Simulation summary

CaLi₂P₂ in I4/mmm by LAK -> total magnetic moment per atom 0.0 μ_B/atom
BiInO₃ (bismuth indate) in Pnma by r²SCAN+rVV10 -> total magnetic moment per atom 0.0 μ_B/atom
cubic zirconium oxysulfide by r²SCAN -> total magnetic moment per atom 0.0 μ_B/atom
Al₃CoY₃ in C2/m by r²SCAN -> total magnetic moment per atom 0.0 μ_B/atom
Mg₂Pd₅ in C2/c by r²SCAN -> total magnetic moment per atom 0.0 μ_B/atom
S₃Zr₂ in C2/m by r²SCAN -> total magnetic moment per atom 0.0 μ_B/atom
Ag3NiF6 in P21/c by r²SCANh -> total magnetic moment per atom 0.1 μ_B/atom
Sc5Hf3N8 in R-3m by r²SCAN -> total magnetic moment per atom 0.0 μ_B/atom
AgCd2AlTe4 in I-42m by r²SCAN+rVV10 -> total magnetic moment per atom 0.0 μ_B/atom
tetragonal cadmium diphosphide by r²SCAN -> total magnetic moment per atom 0.0 μ_B/atom
Mo₃O₁₀Sr₄ in I4/mmm by r²SCAN -> total magnetic moment per atom 0.0 μ_B/atom
Ni₉O₁₀ in P1̄ by r²SCAN -> total magnetic moment per atom 0.0 μ_B/atom
CuCdGaS3 in Cm by HSE06+D3 -> total magnetic moment per atom 0.0 μ_B/atom
niobium gallium carbide MAX phase in P6₃/mmc by r²SCAN -> total magnetic moment per atom 0.0 μ_B/atom
AsBr₅Ca₄ in Cmmm by r²SCAN -> total magnetic moment per atom 0.0 μ_B/atom
GaAl(PO4)2 in C2 by r²SCAN -> total magnetic moment per atom 0.0 μ_B/atom